First-principles data

1. AlBiS2 in P2/c, (110) surface, 9.6 Å film: WC conduction band minimum below the vacuum level 4.5 eV
2. α-SnO in P4/nmm, Ag substituting for Sn, 1 in 16: HSE06 hybrid DFT electronic density of states near the Fermi level (within about 0.4 eV) 0.085 states/eV per atom
3. Hg₂Cd₄S₅Se in P3m1, neutral H at an interstitial site, 36 atoms/cell: r2SCAN meta-GGA largest displacement magnitude among host-lattice atoms 0.812 Å
4. ordered Mg₀.₂₅Cd₀.₇₅Se₀.₅Te₀.₅ in Cmm2: MVS calculated maximum gap around the Fermi energy 2.174 eV, calculated energy separation between the highest filled and lowest empty states 2.174 eV
5. Ti₂ZrH₄ in Fd-3m, W at the Ti position, site fraction 1/16: DFT-LDA (remark: doubtful: it includes the strain energy of another functional's geometry) substitution energy E_sub 1.2 eV
6. Al₂ZnCu₂ (100) surface in Pmmn, 6.1 Å thick film: HISS calculated band gap 0.0 eV
7. Hf5Zr2N2 in C2/m, (010) surface, 8.8 Å film: MS-PBEl workfunction 3.3 eV
8. CaSc2Pt3 in P4/mmm, Co substituting for Pt (14-fold site), 1 in 12: DFT-LDA (remark: doubtful: it includes the strain energy of another functional's geometry) substitution energy E_sub 1.8 eV